Simulation summary

r2SCAN+rVV10 gives Ta2Nb2S7Se (P3m1, #156) an average DOS within approximately ±0.4 eV of the Fermi level of 0.496 states/eV per atom.
r2SCAN predicts that AuNi2In (F222) has an average DOS within approximately ±0.4 eV of the Fermi level of 0.817 states/eV per atom and a max. Γ phonon freq. (computed cell) of 211.4 cm⁻¹.
r2SCAN predicts that Cu6Se3S (R3) has an average DOS within approximately ±0.4 eV of the Fermi level of 0.674 states/eV per atom, a max. Γ phonon freq. (computed cell) of 265.5 cm⁻¹ and a mixing enthalpy with respect to R32 Cu3S2 and R32 Cu3Se2 of 3.468 meV atom⁻¹.
HSE06 predicts that CrMo2Ir6Zn3 (Cmmm) has an average DOS within approximately ±0.4 eV of the Fermi level of 0.381 states/eV per atom.
optPBE-vdW gives VRh2Sn (I4/mmm, #139) an average DOS within approximately ±0.4 eV of the Fermi level of 0.830 states/eV per atom, a near-E_F spin polarization of 55.56 % and a largest local magnetic moment (spin contribution) of 1.149 μ_B.
r2SCAN predicts that HfZrIr4Ga2 (Cmmm, #65) has an average DOS within approximately ±0.4 eV of the Fermi level of 0.225 states/eV per atom, a max. Γ phonon freq. (computed cell) of 264.0 cm⁻¹ and a mixing enthalpy with respect to I4/mmm HfIr2Ga and I4/mmm ZrIr2Ga of 0.300 meV atom⁻¹.
r2SCAN+rVV10 predicts that Sc2Ru3Sn (C2/m) has an average DOS within approximately ±0.4 eV of the Fermi level of 0.736 states/eV per atom.
r2SCAN predicts that Ru2TiAl3 (Amm2, #38) has an average DOS within approximately ±0.4 eV of the Fermi level of 0.540 states/eV per atom, a max. Γ phonon freq. (computed cell) of 409.1 cm⁻¹ and a mixing enthalpy with respect to I4/mmm RuAl2 and I4/mmm RuTi2 of 38.84 meV atom⁻¹.